O4 Ru1 V1 [#14], -2% biaxial strain in the (001) plane / DFT (PBEsol) / cell volume per atom 8.9 Å^3/atom
Al1 N6 Sc4 Y1 [#99] / MACE-MPA-0 (machine-learned potential) / cell volume per atom 11.8 Å^3/atom